DFT results

r2SCAN meta-GGA predicts that Sn₇Co₂La₃ [P2/m] has a unit-cell parameter a of 4.605 Å, a unit cell dimension b of 4.633 Å and a c-axis lattice parameter of 14.05 Å. GGA-PBEsol gives Sr4SbAsBr2 [P21/m] a mean atomic volume of 34 Å3/atom. PET-MAD-S 1.6+D3(BJ) (machine-learned potential) predicts that ZrHf₄SSe₉ [Cm] has a mean atomic volume of 25 Å3/atom. TM gives a PdIr₂Fe(11-20) slab [R-3m] (8.1 Å film) a total magnetic moment per atom of 0.7 Bohr magnetons per atom.